Task: estimate the BLYP result for a (110)-oriented surface of CuInS₂ (copper indium sulfide) in Pnma, #62 (9.2-Å-thick slab).
Answer: E_vac − E_CBM 4.34 eV
In experiments on CuInS2 (chalcopyrite, I-42d), the electron affinity is 4.04 eV.

Task: estimate the HSE06 result for a (010)-cut slab of Zr₂O (zirconium oxide) (t ≈ 8 Å, outermost Zr atoms replaced with Sn).
Answer: work function φ 4.16 eV

Task: estimate the PBEsol result for the (10-10) surface of SnGe in P63mc (3.7 Å film, hydrogen-capped).
Answer: calculated minimum direct band gap 1.294 eV

Task: estimate the r²SCAN+D3(BJ) result for Y₄SiAs₂Se in I4̄m2, #119.
Answer: density of states within about 0.2 eV of the Fermi energy 0.130 states/eV per atom

Task: estimate the r²SCAN+D3(BJ) result for Te-site Cl (Cl_Te) (site 1 of 3) in ordered GaTe₀.₃₇₅Se₀.₆₂₅ in Pm, #6 (1/6 substitution).
Answer: length of lattice vector a 6.686 angstrom, length of lattice vector b 3.861 angstrom, cell parameter along the c axis 16.39 angstrom, average distance from the impurity site to the 3 nearest atoms 2.575 angstrom and per-atom volume change ΔV/V0 -1.236 %

Q: What does r2SCAN give for a freestanding sheet of RuS (ruthenium sulfide)?
A: The density of states within about 0.4 eV of the Fermi energy is 0.291 states/eV per atom.

Q: What does PBEsol give for Pb2Ti3O8 in C2/m?
A: The ΔEf is -2.54 eV/atom.

Task: estimate the EAM (force field) result for the (101) surface of Zr4PtAg in P4/mmm (9.5 Å film).
Answer: surface energy σ 1.64 J/m^2